Calculated properties

compound, symmetry, functional, result
As2 Ga3 N1, I-4m2, PBEsol, density 5.631 g/cm³; mean nearest-neighbour (NN) spacing 2.243 Å; a 3.751 Å; c 15.64 Å; average distance from the N site to its 4 nearest neighbors 2.098 Å
Mo1 Nb1, Imma, PBE, density 9.315 g/cm³; mean nearest-neighbour (NN) spacing 2.765 Å; a 3.226 Å; lattice parameter b 4.539 Å; c 9.197 Å; average distance from the Nb site to its 8 nearest neighbors 2.813 Å
K2Cu2Cl3Br3, Cm, PBEsol, density 3.690 g/cm³; mean nearest-neighbour (NN) spacing 2.517 Å; a 11.80 Å; lattice parameter b 6.758 Å; c 6.245 Å; β angle of the conventional unit cell 94.70 degrees
Pt1 Si2 Ti1, Pmmm, PBEsol, density 8.903 g/cm³; mean nearest-neighbour (NN) spacing 2.584 Å; a 3.489 Å; lattice parameter b 3.813 Å; c 4.194 Å; average distance from the Pt site to its 12 nearest neighbors 2.715 Å